Calculations on the loss of CH$_{3}$ from AcOH to give HOCO in the gas phase (parent molecule: acetic acid) with PBE0-D3(BJ)//ωB97X-D3(BJ) (remark: not checked against measurements) yield a bond dissociation energy at 0 K of 3.99 eV.
With B2GP-PLYP-D3(BJ)//ωB97X-D3(BJ), we obtain for the gas-phase dissociation HfCl3(NEtMe) → HfCl2(NEtMe) + Cl (remark: not checked against measurements) a bond dissociation energy at 0 K of 5.38 eV.
With r2SCAN-D4//ωB97X-D3(BJ), we obtain for the loss of one Se atom from Se(SiH$_{3}$) to give SiH$_{3}$ in the gas phase (remark: not checked against measurements) a bond dissociation energy at 0 K of 3.15 eV.
With ωB97M-V//ωB97X-D3(BJ), we obtain for the gas-phase dissociation GaMe2(NMe2) → GaMe(NMe2) + CH3 (remark: not checked against measurements) a bond dissociation energy at 0 K of 3.30 eV.
With B2GP-PLYP-D3(BJ)//ωB97X-D3(BJ), we obtain for the gas-phase dissociation InH(OMe) → In(OMe) + H (remark: not checked against measurements) a bond dissociation energy at 0 K of 0.72 eV.
Calculations on the dissociation of SnCl$_{3}$(OAc) into SnCl$_{2}$(OAc) and Cl in the gas phase with PBE0-D3(BJ)//ωB97X-D3(BJ) (remark: not checked against measurements) yield a bond dissociation energy at 0 K of 3.44 eV.
With PBE0-D3(BJ)//ωB97X-D3(BJ), we obtain for the gas-phase dissociation SiCl4(NHMe2) → SiCl4 + HNMe2 (remark: not checked against measurements) a bond dissociation energy at 0 K of 0.20 eV.
With r2SCAN-D4//ωB97X-D3(BJ), we obtain for the dissociation of NiOBr into NiO and Br in the gas phase (remark: not checked against measurements) a bond dissociation energy at 0 K of 3.22 eV.
With B2GP-PLYP-D3(BJ)//ωB97X-D3(BJ), we obtain for the gas-phase dissociation ScH(NHMe)2 → Sc(NHMe)2 + H (remark: not checked against measurements) a bond dissociation energy at 0 K of 3.10 eV.
Calculations on the gas-phase dissociation (SiH2O)3 → H5O3Si3 (SMILES O1[SiH]O[SiH2]O[SiH2]1) + H (parent molecule: cyclotrisiloxane) with r2SCAN-D4//ωB97X-D3(BJ) (remark: not checked against measurements) yield a bond dissociation energy at 0 K of 3.81 eV.
With r2SCAN-D4//ωB97X-D3(BJ), we obtain for the dissociation of MgI(OH) into Mg(OH) and I in the gas phase (remark: not checked against measurements) a bond dissociation energy at 0 K of 3.40 eV.
Calculations on the gas-phase dissociation Zr(NMe2)(OH) → Zr(OH) + NMe2 with B2GP-PLYP-D3(BJ)//ωB97X-D3(BJ) (remark: not checked against measurements; a ground state's spin is unsure; spin-contaminated) yield a bond dissociation energy at 0 K of 3.82 eV.
With CCSD(T)//ωB97X-D3(BJ), we obtain for the gas-phase dissociation Zn(NHtBu) → Zn + NHtBu (remark: not checked against measurements) a bond dissociation energy at 0 K of 0.94 eV.
With PBE0-D3(BJ)//ωB97X-D3(BJ), we obtain for the loss of PF$_{3}$ from Pd(PF$_{3}$)$_{3}$ to give Pd(PF$_{3}$)$_{2}$ in the gas phase (remark: not checked against measurements) a bond dissociation energy at 0 K of 1.06 eV.
With PBE0-D3(BJ)//ωB97X-D3(BJ), we obtain for the gas-phase dissociation GeMe(vinyl) → Ge(vinyl) + CH3 (remark: not checked against measurements) a bond dissociation energy at 0 K of 2.71 eV.
Calculations on the loss of NH$_{3}$ from HfF$_{3}$(NH$_{3}$) to give HfF$_{3}$ in the gas phase with PBE0-D3(BJ)//ωB97X-D3(BJ) (remark: not checked against measurements) yield a bond dissociation energy at 0 K of 0.89 eV.
Calculations on the dissociation of ScBr$_{3}$ into ScBr$_{2}$ and Br in the gas phase with ωB97M-V//ωB97X-D3(BJ) (remark: not checked against measurements; unsure, as CCSD(T) disagrees) yield a bond dissociation energy at 0 K of 4.24 eV.
With ωB97M-V//ωB97X-D3(BJ), we obtain for the gas-phase dissociation Si(SiMe3)F2 → Si(SiMe3)F + F (remark: not checked against measurements) a bond dissociation energy at 0 K of 5.47 eV.
With B2GP-PLYP-D3(BJ)//ωB97X-D3(BJ), we obtain for the loss of CO from Rh(CO)$_{2}$(NO) to give Rh(CO)(NO) in the gas phase (remark: not checked against measurements) a bond dissociation energy at 0 K of 1.03 eV.
Calculations on the gas-phase dissociation GaMe(NH2)2 → GaMe(NH2) + NH2 with PBE0-D3(BJ)//ωB97X-D3(BJ) (remark: not checked against measurements) yield a bond dissociation energy at 0 K of 3.74 eV.
With r2SCAN-D4//ωB97X-D3(BJ), we obtain for the dissociation of MoS$_{3}$ into MoS$_{2}$ and S in the gas phase (remark: not checked against measurements) a bond dissociation energy at 0 K of 4.38 eV.
Calculations on the dissociation of GeHF$_{2}$Cl into GeHF$_{2}$ and Cl in the gas phase with r2SCAN-D4//ωB97X-D3(BJ) (remark: not checked against measurements) yield a bond dissociation energy at 0 K of 4.05 eV.
Calculations on the loss of OH from AlH$_{2}$(OH) to give AlH$_{2}$ in the gas phase with PBE0-D3(BJ)//ωB97X-D3(BJ) (remark: not checked against measurements) yield a bond dissociation energy at 0 K of 5.29 eV.
With B2GP-PLYP-D3(BJ)//ωB97X-D3(BJ), we obtain for the loss of NH$_{2}$ from Si(NH$_{2}$)$_{4}$ to give Si(NH$_{2}$)$_{3}$ in the gas phase (remark: not checked against measurements) a bond dissociation energy at 0 K of 4.80 eV.
With ωB97M-V//ωB97X-D3(BJ), we obtain for the gas-phase dissociation TeOF4 → TeF4 + O (remark: not checked against measurements) a bond dissociation energy at 0 K of 1.63 eV.
With ωB97M-V//ωB97X-D3(BJ), we obtain for the gas-phase dissociation CuO2 → CuO + O (remark: not checked against measurements; the double hybrid and the other functionals disagree; a ground state's spin is unsure) a bond dissociation energy at 0 K of 2.53 eV.
With ωB97M-V//ωB97X-D3(BJ), we obtain for the loss of NO from CF$_{3}$NO to give CF$_{3}$ in the gas phase (parent molecule: trifluoronitrosomethane) (remark: not checked against measurements) a bond dissociation energy at 0 K of 1.74 eV.
Calculations on the gas-phase dissociation CF3CHFCF3 → i-C3F7 + H (parent molecule: 1,1,1,2,3,3,3-heptafluoropropane) with B2GP-PLYP-D3(BJ)//ωB97X-D3(BJ) (remark: not checked against measurements) yield a bond dissociation energy at 0 K of 4.26 eV.
Calculations on the loss of CO from MoH(CO) to give MoH in the gas phase with PBE0-D3(BJ)//ωB97X-D3(BJ) (remark: not checked against measurements) yield a bond dissociation energy at 0 K of 0.99 eV.
With r2SCAN-D4//ωB97X-D3(BJ), we obtain for the gas-phase dissociation Hf(tBu)Cl3 → Hf(tBu)Cl2 + Cl (remark: not checked against measurements) a bond dissociation energy at 0 K of 5.38 eV.
With ωB97M-V//ωB97X-D3(BJ), we obtain for the gas-phase dissociation Ga(C5Me5)Me → GaMe + C5Me5 (remark: not checked against measurements) a bond dissociation energy at 0 K of 1.02 eV.
Calculations on the gas-phase dissociation ZnCl(NiPr2) → Zn(NiPr2) + Cl with ωB97M-V//ωB97X-D3(BJ) (remark: not checked against measurements) yield a bond dissociation energy at 0 K of 4.70 eV.